Simulation summary

| Crystal | Symmetry | Method | Result |
|---|---|---|---|
| LiCoPdO4 | Imma | r2SCAN+U | hole effective mass along the a axis 3.2 m0; hole eff. mass (b direction) 5.3 m0; hole effective mass along [001] 5.9 m0 |
| alpha-copper(II) orthovanadate | P-1 | DFT (r2SCAN) | conduction-band effective mass 11.00 m0 |
| TiNiSi-type YbPdSb | - | DFT (r2SCAN) | Yb-5d N(EF) per eV per Yb atom 0.29; Yb-4f N(EF) per eV per Yb atom 1.70; Pd-4d N(EF) per eV per Pd atom 0.26; Sb-5s N(EF) per eV per Sb atom 0.021; Sb-5p N(EF) per eV per Sb atom 0.40 |
| C11H13N5 | C2/c | r2SCAN+rVV10 | effective mass mn* for electrons 28° away from [10−1] 1.4 m0; electron effective mass me* along the b direction 1.9 m0; effective mass mn* for electrons 19° away from [101] 2.9 m0 |